First-principles data

Compound; Symmetry; Functional; Remark; Highest phonon wavenumber at q = 0 (without LO–TO splitting) [1/cm]
Er5Sb3 (erbium antimonide); P63/mcm; r²SCAN+rVV10; without LO-TO splitting; 178